DFT results

compound	symmetry	system	functional	result
YScInN₃	I4mm	-1% biaxial strain in the (100) plane	SCAN	volume 12.8 Å3/atom
WAl2B2	Imm2	-	PBEsol	volume 12.4 Å3/atom
CoGa2O4	Fd-3m	-	rSCAN	largest single-site spin moment (m_max) 2.556 Bohr magnetons
InGaSb₂	P3m1	-2% biaxial strain in the (0001) plane	PET-OMat-S (machine-learned potential)	lowest Γ-point phonon frequency excluding acoustic modes (imaginary reported as negative) 29.83 cm⁻¹
WReS₂Se₂	-	freestanding sheet	PBEsol	mean NN distance 2.425 Å; z_max − z_min of the atomic positions 3.434 Å; a 3.150 Å; lattice constant b 5.550 Å; mean W-site bond distance (CN = 6) 2.477 Å
Al2PAs	R3m	-	PET-OMAD-S+D3(BJ) (machine-learned potential)	lowest Γ-point phonon frequency excluding acoustic modes (imaginary reported as negative) 76.46 cm⁻¹
CdZnO₂	P3m1	-	HSE03	calculated E_gap 1.02 eV
Zn₄S₃Se	P3m1	-	HSE06@PBE	calculated Eg^dir 2.745 eV